Computed values

the gas-phase dissociative electron attachment e⁻ + VCl3(OEt) → VCl3 + OEt⁻ by ωB97M-V//ωB97X-D3(BJ) (remark: not checked against measurements) => thermochemical threshold at 0 K 1.53 eV
gas-phase dissociative electron attachment e⁻ + InMe2Et → InMeEt + CH3⁻ by r²SCAN-D4//ωB97X-D3(BJ) (remark: not checked against measurements) => thermochemical threshold at 0 K 2.52 eV
the gas-phase dissociative ionization e⁻ + NI3 → NI2⁺ + I + 2 e⁻ by PBE0-D3(BJ)//ωB97X-D3(BJ) (remark: not checked against measurements; a ground state's spin is unsure) => thermochemical threshold at 0 K 9.72 eV
the gas-phase dissociative ionization e⁻ + NiCl2(OMe2) → NiCl(OMe2) + Cl⁺ + 2 e⁻ by r²SCAN-D4//ωB97X-D3(BJ) (remark: not checked against measurements; the double hybrid and the other functionals disagree) => thermochemical threshold at 0 K 16.64 eV
gas-phase RuI₂(CO)₂⁺ production via e⁻ + RuI₂(CO)₃ → RuI₂(CO)₂⁺ + CO + 2e⁻ by r²SCAN-D4//ωB97X-D3(BJ) (remark: not checked against measurements) => thermochemical threshold at 0 K 9.64 eV
gas-phase ion-pair production with cation rearrangement (e⁻ + CF₃CHFCF₃ → CF₃CHCF₃⁺ + F⁻ + e⁻), parent molecule: 1,1,1,2,3,3,3-heptafluoropropane by B2GP-PLYP-D3(BJ)//ωB97X-D3(BJ) (remark: not checked against measurements) => thermochemical threshold at 0 K 10.57 eV
the gas-phase dissociative ionization e⁻ + SiH(NH2)2 → Si(NH2)2⁺ + H + 2 e⁻ by CCSD(T)//ωB97X-D3(BJ) (remark: not checked against measurements) => thermochemical threshold at 0 K 9.96 eV
the gas-phase dissociative electron attachment e⁻ + W(CO)5(NCMe) → W(CO)5⁻ + MeCN, NCMe: acetonitrile by r²SCAN-D4//ωB97X-D3(BJ) (remark: not checked against measurements) => thermochemical threshold at 0 K -0.80 eV
gas-phase ion-pair formation e⁻ + Co(C2Me2)(CO)(NO) → Co(C2Me2)(NO)⁻ + CO⁺ + e⁻, C2Me2: 2-butyne by ωB97M-V//ωB97X-D3(BJ) (remark: not checked against measurements; spin-contaminated) => thermochemical threshold at 0 K 14.34 eV
electron ionization of gaseous RuCl₃(NH₂) with neutral loss of RuCl₃ to leave NH₂⁺ and 2 free electrons by PBE0-D3(BJ)//ωB97X-D3(BJ) (remark: not checked against measurements) => thermochemical threshold at 0 K 13.49 eV
dissociative ionization of gas-phase BCl(PH₃) by electron impact to give B(PH₃)⁺ + Cl + 2e⁻ by B2GP-PLYP-D3(BJ)//ωB97X-D3(BJ) (remark: not checked against measurements; a ground state's spin is unsure; the neutral has a lower form) => thermochemical threshold at 0 K 11.56 eV
gas-phase reaction e + VCl₃I → VCl₃ + I⁺ + 2e by r²SCAN-D4//ωB97X-D3(BJ) (remark: not checked against measurements; includes a large, rough spin-orbit shift) => thermochemical threshold at 0 K 12.50 eV
gas-phase dissociative electron attachment e⁻ + SiMe3I → SiMe3 + I⁻ by ωB97M-V//ωB97X-D3(BJ) (remark: not checked against measurements) => thermochemical threshold at 0 K 0.61 eV
the gas-phase dissociative electron attachment e⁻ + MgCl(NH2) → MgCl⁻ + NH2 by PBE0-D3(BJ)//ωB97X-D3(BJ) (remark: not checked against measurements) => thermochemical threshold at 0 K 1.83 eV
the gas-phase dissociative electron attachment e⁻ + ZnMe(CF3) → Zn(CF3) + CH3⁻ by PBE0-D3(BJ)//ωB97X-D3(BJ) (remark: not checked against measurements) => thermochemical threshold at 0 K 3.12 eV
gas-phase negative ion formation via e⁻ + SiF₂Br₂ → SiF₂Br + Br⁻ by B2GP-PLYP-D3(BJ)//ωB97X-D3(BJ) (remark: not checked against measurements) => thermochemical threshold at 0 K 0.79 eV
the gas-phase dissociative electron attachment e⁻ + IrCl2Br → IrCl2⁻ + Br by CCSD(T)//ωB97X-D3(BJ) (remark: not checked against measurements) => thermochemical threshold at 0 K -1.10 eV
gas-phase dissociative ionization e⁻ + TiCp(NH2) → TiCp + NH2⁺ + 2 e⁻ by ωB97M-V//ωB97X-D3(BJ) (remark: not checked against measurements; a ground state's spin is unsure) => thermochemical threshold at 0 K 15.38 eV
gas-phase dissociative ionization e⁻ + SnCl3(NHtBu) → SnCl2(NHtBu)⁺ + Cl + 2 e⁻ by ωB97M-V//ωB97X-D3(BJ) (remark: not checked against measurements) => thermochemical threshold at 0 K 11.28 eV
gas-phase dissociative ionization e⁻ + SiH2(tBu) → SiH(tBu) + H⁺ + 2 e⁻ by PBE0-D3(BJ)//ωB97X-D3(BJ) (remark: not checked against measurements) => thermochemical threshold at 0 K 16.55 eV
the gas-phase ion-pair formation e⁻ + GaMe(vinyl) → GaMe⁺ + C2H3⁻ + e⁻ by r²SCAN-D4//ωB97X-D3(BJ) (remark: not checked against measurements) => thermochemical threshold at 0 K 9.02 eV
the gas-phase ion-pair formation e⁻ + RuOI2 → RuOI⁺ + I⁻ + e⁻ by ωB97M-V//ωB97X-D3(BJ) (remark: not checked against measurements; a ground state's spin is unsure; spin-contaminated) => thermochemical threshold at 0 K 8.25 eV
the gas-phase dissociative electron attachment e⁻ + Li(dmae) → Li + dmae⁻, dmae: 2-dimethylaminoethoxo by r²SCAN-D4//ωB97X-D3(BJ) (remark: not checked against measurements) => thermochemical threshold at 0 K 2.30 eV
AsHI⁻ formation by electron attachment to gas-phase AsH₂I with loss of a neutral hydrogen atom by CCSD(T)//ωB97X-D3(BJ) (remark: not checked against measurements) => thermochemical threshold at 0 K 1.18 eV
WF₂(OH)⁻ formation by electron attachment to gas-phase WF₃(OH) with loss of a neutral fluorine atom by r²SCAN-D4//ωB97X-D3(BJ) (remark: not checked against measurements) => thermochemical threshold at 0 K 4.62 eV
gas-phase negative ion formation via e⁻ + PO₂Br → POBr + O⁻ by B2GP-PLYP-D3(BJ)//ωB97X-D3(BJ) (remark: not checked against measurements) => thermochemical threshold at 0 K 3.46 eV
gas-phase dissociative electron attachment e⁻ + ZrCl3(NMe2) → ZrCl2(NMe2) + Cl⁻ by ωB97M-V//ωB97X-D3(BJ) (remark: not checked against measurements) => thermochemical threshold at 0 K 1.41 eV
gas-phase dissociative electron attachment e⁻ + RhCp(CO)(CNMe) → Rh(CO)(CNMe)⁻ + Cp, CNMe: methyl isocyanide by B2GP-PLYP-D3(BJ)//ωB97X-D3(BJ) (remark: not checked against measurements) => thermochemical threshold at 0 K 1.95 eV
gas-phase ion-pair formation e⁻ + ScCl3(SMe2) → ScCl2(SMe2)⁺ + Cl⁻ + e⁻ by B2GP-PLYP-D3(BJ)//ωB97X-D3(BJ) (remark: not checked against measurements) => thermochemical threshold at 0 K 7.86 eV
gas-phase ion-pair formation e⁻ + GaMe2(OSiH3) → GaMe(OSiH3)⁺ + CH3⁻ + e⁻ by PBE0-D3(BJ)//ωB97X-D3(BJ) (remark: not checked against measurements) => thermochemical threshold at 0 K 9.82 eV
gas-phase dissociative electron attachment e⁻ + BH2(SMe) → BH2 + SMe⁻ by ωB97M-V//ωB97X-D3(BJ) (remark: not checked against measurements) => thermochemical threshold at 0 K 3.01 eV
the gas-phase dissociative ionization e⁻ + Ge(CH2tBu)Cl3 → GeCl3⁺ + CH2tBu + 2 e⁻ by ωB97M-V//ωB97X-D3(BJ) (remark: not checked against measurements) => thermochemical threshold at 0 K 11.77 eV